Calculations on a neutral Al vacancy (V(Al)) (site 4 of 5) in Ga2Al5As7 [R3m, No. 160] (42-atom cell, from the pure elements) with vdW-DF3-opt1 (remark: doubtful: it includes the strain energy of another functional's geometry) yield an E_form of 3.9 eV.
Calculations on Ta incorporated on the Mo sublattice (Ta(Mo)) in monoclinic double perovskite Sr2CaMoO6 (1 in 4) with OFR2 yield a total magnetic moment per cell of 1.001 Bohr magnetons and a largest atomic spin magnetic moment of 0.157 Bohr magnetons.
With r²SCAN+rVV10, we obtain for a neutral Pb-on-Te antisite defect (Pb(Te)) (next to 3 Pb and 3 Sn) in Pb2CdSnTe4 [R3m, No. 160] (32-atom cell, from the pure elements) an E_form of 1.8 eV.
With TASK, we obtain for TaMoFe4 [F-43m] a near-Fermi-level density of states (DOS, window half-width ≈ 0.4 eV) of 0.653 states/eV per atom, a spin polarization around the Fermi energy of 18.05 % and a largest atomic spin magnetic moment of 2.502 Bohr magnetons.
Calculations on the (100) facet of Li2Ta3N5 [C2/m, No. 12] (9.7 Å film) with DFT (PBEsol) yield an E_surf of 1.8 J/m².
Calculations on Pd4BiP [Cm, No. 8] with HSE06 hybrid DFT yield an E_f of -0.5 eV/atom.
Calculations on Zr4CN3 [P-3m1] with r²SCAN+D3(BJ)-ATM yield an E_f of -1.7 eV/atom.
With r2SCAN meta-GGA, we obtain for a (010) slab of Cu2SiS3 (about 11 Å thick (on the ordered crystal's own axes), with Se for the outermost S) a conduction band minimum below the vacuum level of 4.1 eV.
Calculations on Ag substituting for Cu in Cu2ZnSiSe4 [Pmn21] (1 in 8) with r²SCAN+rVV10 yield a calculated largest energy gap near the Fermi level of 0.868 eV and a calculated energy of the lowest unoccupied state relative to the highest occupied state of 0.868 eV. Measurements on undoped Cu2ZnSiSe4 (wurtz-stannite, Pmn21) find a band gap of 2.15 eV (indirect, E perpendicular to c, extrapolated to 0 K).
With DFT (PBEsol), we obtain for the (110) facet of Fe5Sb4 [I4/m, No. 87] (6.5 Å film) a near-Fermi-level density of states (DOS, window half-width ≈ 0.2 eV) of 0.806 states/eV per atom, a spin polarization around the Fermi energy of -21.76 % and a largest atomic spin magnetic moment of 2.168 Bohr magnetons.
With HSE06 hybrid DFT, we obtain for the (10-10) facet of SrAu6Si [R-3m, No. 166] (9.7 Å film) a workfunction of 4.2 eV.
Calculations on CdHg4Se2Te3 [I-4m2] with rMS-RPBEl (remark: doubtful: it includes the strain energy of another functional's geometry) yield an E_f of -0.2 eV/atom.
Calculations on Sb substituting for P (site 1 of 8) in In3Al5P8 [R3m] (1 in 24) with DFT-LDA (remark: doubtful: it includes the strain energy of another functional's geometry) yield a substitutional energy of 1.2 eV.
With AM05, we obtain for the (101) surface of Mn3B2 [P4/mbm] (6.4 Å film) a workfunction of 4.0 eV.
With DFT (PBEsol), we obtain for Zr2MoSi6 [C222] a K0 of 162 GPa.
With DFT-LDA, we obtain for Ti3V3Pb2O [P1] (remark: doubtful: it includes the strain energy of another functional's geometry) an E_f of -0.6 eV/atom.
With DFT (PBEsol), we obtain for MnFePdNi [P3m1] (remark: doubtful) a mean atomic volume of 12 Å³/atom.
With DFT (PBEsol), we obtain for Mg incorporated on the Ag sublattice (Mg(Ag)) in SrAgVO4 [P21/m, No. 11] (1 in 4) a substitutional energy of -3.1 eV.
With r²SCAN+rVV10, we obtain for Mo incorporated on the Ta sublattice (Mo(Ta)) in KGeTaS5 [P-1, No. 2] (1 in 6) a calculated largest energy gap near the Fermi level of 0.415 eV and a calculated energy of the lowest unoccupied state relative to the highest occupied state of 0.397 eV.
Calculations on the (010) facet of CoPdAu2Sn4 [C2/m, No. 12] (10.3 Å film) with r2SCAN meta-GGA yield an E_surf of 1.0 J/m².
Calculations on the (10-10) facet of Rb2NaAs [P63/mmc, No. 194] (9.3 Å film) with HSEsol yield a conduction band minimum below the vacuum level of 2.1 eV.
With r2SCAN meta-GGA, we obtain for Cd substituting for In (next to 6 Cu) in CoCuIn2 [P6/mmm] (1 in 18) a near-Fermi-level density of states (DOS, window half-width ≈ 0.4 eV) of 0.357 states/eV per atom, a spin polarization around the Fermi energy of -26.51 % and a largest atomic spin magnetic moment of 1.657 Bohr magnetons.
Calculations on the (11-20) facet of Ti2RhNiSb2 [R3m, No. 160] (10.5 Å film) with r2SCAN meta-GGA yield a magnetic moment per atom of 0.1 μB per atom.
Calculations on the (010) facet of Ba8Au2P [C2/m, No. 12] (9.9 Å film) with r2SCAN meta-GGA yield an E_surf of 0.3 J/m².
Calculations on the (010) surface of Ba2Au2Sn [Immm] (9.6 Å film) with r²SCAN+SOC (remark: doubtful) yield a near-Fermi-level density of states (DOS, window half-width ≈ 0.2 eV) of 0.343 states/eV per atom.
With PBEsol+SOC, we obtain for Fe incorporated on the Cu sublattice (Fe(Cu)) in Hf3Co2Cu [P4/mmm, No. 123] (1 in 4) a near-Fermi-level density of states (DOS, window half-width ≈ 0.4 eV) of 0.886 states/eV per atom, a total magnetic moment per cell of 4.943 Bohr magnetons, a largest atomic spin magnetic moment of 0.762 Bohr magnetons and a magnitude of the largest atomic orbital magnetic moment of 0.057 Bohr magnetons.
Calculations on the neutral Li interstitial (Li(i)) in Y6ScGaN8 [R-3m, No. 166] (48-atom cell) with DFT-LDA yield a calculated largest energy gap near the Fermi level of 0.364 eV and a calculated energy of the lowest unoccupied state relative to the highest occupied state of 0.000 eV.
With DFT (PBEsol), we obtain for a neutral Si vacancy (V(Si)) in YPd2Si [P63/mmc, No. 194] (32-atom cell) a near-Fermi-level density of states (DOS, window half-width ≈ 0.4 eV) of 0.525 states/eV per atom.
Calculations on the (10-10) facet of TiPd2In [P63/mmc, No. 194] (3.8 Å film) with r2SCAN meta-GGA yield a workfunction of 4.4 eV.
With r2SCAN meta-GGA, we obtain for a neutral Ti vacancy (V(Ti)) in a sheet of ZrTi2Se6 (27-atom cell, from the pure elements) an E_form of 5.3 eV.
With r²SCAN+rVV10, we obtain for the (100) surface of BeCN2 [I-4m2] (11.8 Å film) a calculated band gap Eg of 4.3 eV.
With DFT (PBEsol), we obtain for Sb substituting for Ta in TaWN2 [Cmc21] (1 in 8) a near-Fermi-level density of states (DOS, window half-width ≈ 0.4 eV) of 0.363 states/eV per atom.